| Formula | Space group | Case | Theory | Result |
|---|---|---|---|---|
| theta-Al2Cu | I4/mcm | - | HSE06 | mean density of states in a window of roughly ±0.4 eV centred on E_F 0.275 states/eV per atom |
| IrCo6Ni5 | Cmmm | +4.5% uniaxial strain along [001], other dimensions held | PBEsol | mean density of states in a window of roughly ±0.4 eV centred on E_F 1.232 states/eV per atom; spin polarization near the Fermi level -53.39 %; maximum local spin moment 1.756 μ_B; strain-induced change in total energy 21.80 meV/atom; uniaxial stress (+ tensile, − compressive) 13.95 GPa |
| ZnWSe4 | #18 | - | PBEsol | mean density of states in a window of roughly ±0.4 eV centred on E_F 0.487 states/eV per atom; E − E(P2/c ordering) -4.517 meV/atom |
| ZrNb3Se8 | #166 | -1.2% biaxial strain in the (0001) plane | vdW-DF-C09 | mean density of states in a window of roughly ±0.4 eV centred on E_F 0.526 states/eV per atom |
| Hf4GaO8 | #216 | - | AM05 | mean density of states in a window of roughly ±0.4 eV centred on E_F 0.231 states/eV per atom |
| Ag2SiTe3 | Cm | - | PBEsol | mean density of states in a window of roughly ±0.4 eV centred on E_F 0.393 states/eV per atom |
| Au6Sn5 | #15 | +0.75% biaxial strain in the (001) plane | HSE06 | mean density of states in a window of roughly ±0.4 eV centred on E_F 0.334 states/eV per atom; strain-induced change in total energy 0.122 meV/atom; average of the two in-plane principal stresses (tension taken as positive) 0.156 GPa |
| Pd4Ni4Si3Ge | #107 | - | HSE06 | mean density of states in a window of roughly ±0.4 eV centred on E_F 0.120 states/eV per atom |
| HfTiPt9In | #139 | at 2 GPa | r2SCAN | mean density of states in a window of roughly ±0.4 eV centred on E_F 0.388 states/eV per atom |
| Pt3Pb3STe5 | #8 | - | r2SCAN | mean density of states in a window of roughly ±0.4 eV centred on E_F 0.315 states/eV per atom |
| CrCoPt6 | #99 | +2% biaxial strain in the (001) plane | r2SCAN | mean density of states in a window of roughly ±0.4 eV centred on E_F 1.004 states/eV per atom; maximum local spin moment 3.278 μ_B; strain-induced change in total energy 10.66 meV/atom; average of the two in-plane principal stresses (tension taken as positive) 5.479 GPa |
| Ni2Pd2Au3In2 | #2 | P-1 order with 57% unlike pairs | SG4 | mean density of states in a window of roughly ±0.4 eV centred on E_F 0.548 states/eV per atom |
| Sc2Co2Ge3 | #63 | - | r²SCAN+rVV10 | mean density of states in a window of roughly ±0.4 eV centred on E_F 0.642 states/eV per atom |
| NbW3SSe7 | #8 | - | GFN1-xTB (tight binding) | mean density of states in a window of roughly ±0.4 eV centred on E_F 0.410 states/eV per atom |
| Sn5S6Te4 | #156 | - | HSE06+D3(BJ) | mean density of states in a window of roughly ±0.4 eV centred on E_F 0.164 states/eV per atom |
| Cu3ZnAl2 | #74 | - | WC | mean density of states in a window of roughly ±0.4 eV centred on E_F 0.186 states/eV per atom |